When Sr6Te2S3Se (space group C2, monoclinic) is calculated with r²SCAN+D4, the ⟨ε_∞⟩ is 4.745 and the direction-averaged n(0) is 2.178.

We ran GGA-PBEsol on Na2Cu2HfTe4 (space group C2/m, monoclinic) and found that its volume is 24.8 Å³ per atom.

When CoZn3 (space group I4/mmm, tetragonal) is calculated with optB86b-vdW, the density of states within about 0.2 eV of the Fermi energy is 0.570 states/eV per atom and the ⟨v_F⟩ is 3.702 10⁵ m/s.

When ordered Cd0.2Zn0.8Se0.8Te0.2 (space group R3m, rhombohedral) ((11-20) biaxial strain, ε = +0.8%) is calculated with M08-HX, the computed minimum direct band gap is 3.084 eV.